DFT results

Formula	System	Method	Remark	Result
molecular O2 trapped interstitially in an amorphous In/Ga/Zn oxide, In:Ga:Zn = 3:1:1	Fermi level at the conduction band minimum, against O2 gas	HISS	a learned potential made the glass; not checked against measurements, and a related check on crystals missed; without dispersion	standard deviation over sites beside voids of the formation energy (charge 0) 0.31 eV; standard deviation over sites beside voids of the formation energy (charge -1) 0.37 eV; standard deviation over sites beside voids of the formation energy (charge -2) 0.35 eV
H2 interstitial in amorphous In-Ga oxide with a cation ratio of In:Ga = 1:2	Fermi level at the conduction band minimum, against H2 gas	HISS	a learned potential made the glass; not checked against measurements	standard deviation over sites beside voids of the formation energy (charge 0, where H2 stays whole) 0.11 eV
molecular N2 trapped interstitially in an amorphous In/Ga/Zn oxide, In:Ga:Zn = 2:1:3	Fermi level at the conduction band minimum, against N2 gas	HISS	a learned potential made the glass; not checked against measurements; without dispersion	standard deviation over sites beside voids of the formation energy (charge 0) 0.56 eV
O2 interstitial in amorphous In-Zn oxide with a cation ratio of In:Zn = 1:3	Fermi level at the conduction band minimum, against O2 gas	HSE06 (relaxed in HSE06)	a learned potential made the glass; not checked against measurements, and a related check on crystals missed; without dispersion	standard deviation over sites beside voids of the formation energy (charge 0) 0.45 eV; standard deviation over sites beside voids of the formation energy (charge -1) 0.32 eV; standard deviation over sites beside voids of the formation energy (charge -2) 0.21 eV
H2 interstitial in amorphous In-Zn oxide with a cation ratio of In:Zn = 1:5	Fermi level at the conduction band minimum, against H2 gas	r²SCAN	a learned potential made the glass; not checked against measurements	standard deviation over sites beside voids of the formation energy (charge 0, where H2 stays whole) 0.07 eV
an interstitial H2 molecule in amorphous InGaZnO4 of low density (4.75 g/cm³)	Fermi level at the conduction band minimum, against H2 gas	HSE	a learned potential made the glass; not checked against measurements	standard deviation over sites beside voids of the formation energy (charge 0, where H2 stays whole) 0.03 eV
one added water molecule (whole or as two hydroxyls) in amorphous In-Ga-Zn oxide (In:Ga:Zn = 1:1:4)	Fermi level at the conduction band minimum, against water vapour	r²SCAN	a learned potential made the glass; not checked against measurements, and a related check on crystals missed; without dispersion	standard deviation over sites beside voids of the formation energy (charge 0, as two hydroxyls) 0.19 eV; standard deviation over sites beside voids of the formation energy (charge 0, as a whole molecule) 0.59 eV
molecular H2 trapped interstitially in an amorphous In/Ga/Zn oxide, In:Ga:Zn = 4:2:3	Fermi level at the conduction band minimum, against H2 gas	HSE06 (relaxed in HSE06)	a learned potential made the glass; not checked against measurements	standard deviation over sites beside voids of the formation energy (charge 0, where H2 stays whole) 0.07 eV
an interstitial H2 molecule in amorphous In-Ga-Zn oxide (In:Ga:Zn = 3:2:1)	Fermi level at the conduction band minimum, against H2 gas	HISS	a learned potential made the glass; not checked against measurements	standard deviation over sites beside voids of the formation energy (charge 0, where H2 stays whole) 0.12 eV
molecular O2 trapped interstitially in an amorphous In/Ga/Zn oxide, In:Ga:Zn = 10:1:1	Fermi level at the conduction band minimum, against O2 gas	HSE	a learned potential made the glass; not checked against measurements, and a related check on crystals missed; without dispersion	standard deviation over sites beside voids of the formation energy (charge 0) 0.43 eV; standard deviation over sites beside voids of the formation energy (charge -1) 0.21 eV; standard deviation over sites beside voids of the formation energy (charge -2) 0.32 eV
interstitial H2O (molecular or as 2 OH) in a-In-Ga-Zn-O with In:Ga:Zn = 1:1:2	Fermi level at the conduction band minimum, against water vapour	DD-PBE0	a learned potential made the glass; not checked against measurements, and a related check on crystals missed; without dispersion	standard deviation over sites beside voids of the formation energy (charge 0, as two hydroxyls) 0.32 eV; standard deviation over sites beside voids of the formation energy (charge 0, as a whole molecule) 0.30 eV
an interstitial N2 molecule in amorphous In-Ga oxide (In:Ga = 1:1)	Fermi level at the conduction band minimum, against N2 gas	r²SCAN	a learned potential made the glass; not checked against measurements; without dispersion	standard deviation over sites beside voids of the formation energy (charge 0) 0.49 eV
molecular N2 trapped interstitially in an amorphous In/Ga/Zn oxide, In:Ga:Zn = 4:1:1	Fermi level at the conduction band minimum, against N2 gas	HSE	a learned potential made the glass; not checked against measurements; without dispersion	standard deviation over sites beside voids of the formation energy (charge 0) 0.34 eV
molecular N2 trapped interstitially in an amorphous In/Ga/Zn oxide, In:Ga:Zn = 5:1:3	Fermi level at the conduction band minimum, against N2 gas	HISS	a learned potential made the glass; not checked against measurements; without dispersion	standard deviation over sites beside voids of the formation energy (charge 0) 0.57 eV
interstitial H2O (molecular or as 2 OH) in a-In-Ga-Zn-O with In:Ga:Zn = 3:1:2	Fermi level at the conduction band minimum, against water vapour	DD-PBE0	a learned potential made the glass; not checked against measurements, and a related check on crystals missed; without dispersion	standard deviation over sites beside voids of the formation energy (charge 0, as two hydroxyls) 0.47 eV; standard deviation over sites beside voids of the formation energy (charge 0, as a whole molecule) 0.23 eV
molecular O2 trapped interstitially in an amorphous In/Ga/Zn oxide, In:Ga:Zn = 2:1:2	Fermi level at the conduction band minimum, against O2 gas	r²SCAN	a learned potential made the glass; not checked against measurements, and a related check on crystals missed; without dispersion	standard deviation over sites beside voids of the formation energy (charge 0) 0.38 eV; standard deviation over sites beside voids of the formation energy (charge -1) 0.36 eV; standard deviation over sites beside voids of the formation energy (charge -2) 0.32 eV
one added water molecule (whole or as two hydroxyls) in amorphous In-Ga oxide (In:Ga = 3:1)	Fermi level at the conduction band minimum, against water vapour	HSE06 (relaxed in HSE06)	a learned potential made the glass; not checked against measurements, and a related check on crystals missed; without dispersion	standard deviation over sites beside voids of the formation energy (charge 0, as two hydroxyls) 0.33 eV; standard deviation over sites beside voids of the formation energy (charge 0, as a whole molecule) 0.25 eV
molecular N2 trapped interstitially in an amorphous In/Ga/Zn oxide, In:Ga:Zn = 2:3:1	Fermi level at the conduction band minimum, against N2 gas	HSE06 (relaxed in HSE06)	a learned potential made the glass; not checked against measurements; without dispersion	standard deviation over sites beside voids of the formation energy (charge 0) 0.50 eV
N2 interstitial in amorphous Ga-Zn oxide with a cation ratio of Ga:Zn = 1:5	Fermi level at the conduction band minimum, against N2 gas	r²SCAN	a learned potential made the glass; not checked against measurements; without dispersion	standard deviation over sites beside voids of the formation energy (charge 0) 0.40 eV
molecular H2 trapped interstitially in an amorphous In/Ga/Zn oxide, In:Ga:Zn = 1:2:1	Fermi level at the conduction band minimum, against H2 gas	HISS	a learned potential made the glass; not checked against measurements	standard deviation over sites beside voids of the formation energy (charge 0, where H2 stays whole) 0.09 eV
H2 interstitial in amorphous Ga-Zn oxide with a cation ratio of Ga:Zn = 1:2	Fermi level at the conduction band minimum, against H2 gas	HISS	a learned potential made the glass; not checked against measurements	standard deviation over sites beside voids of the formation energy (charge 0, where H2 stays whole) 0.07 eV
an interstitial H2 molecule in amorphous In-Ga-Zn oxide (In:Ga:Zn = 1:3:2)	Fermi level at the conduction band minimum, against H2 gas	HSE06 (relaxed in HSE06)	a learned potential made the glass; not checked against measurements	standard deviation over sites beside voids of the formation energy (charge 0, where H2 stays whole) 0.09 eV
N2 interstitial in amorphous In-Zn oxide with a cation ratio of In:Zn = 2:1	Fermi level at the conduction band minimum, against N2 gas	HSE06 (relaxed in HSE06)	a learned potential made the glass; not checked against measurements; without dispersion	standard deviation over sites beside voids of the formation energy (charge 0) 0.38 eV
extra H2O (molecular or dissociated to form two hydroxyls) in amorphous In2O3	Fermi level at the conduction band minimum, against water vapour	HSE	a learned potential made the glass; not checked against measurements, and a related check on crystals missed; without dispersion	standard deviation over sites beside voids of the formation energy (charge 0, as two hydroxyls) 0.29 eV; standard deviation over sites beside voids of the formation energy (charge 0, as a whole molecule) 0.25 eV